Q: What does r2SCAN+rVV10 give for double perovskite ReLa2LiO6?
A: The net moment is 0.00 μB/atom.

Q: What does r2SCAN give for Sc5Te (P4/mmm, #123)?
A: The bulk modulus is 63 GPa.